First-principles data

Q: What does r2SCAN meta-GGA give for NpPt2Si2 (space group P4/nmm)?
A: The volume per atom is 17.5 Å³/atom.

Q: What does r2SCAN meta-GGA give for KNaHg2F6 (space group Pmc21)?
A: The volume per atom is 16.0 Å³/atom.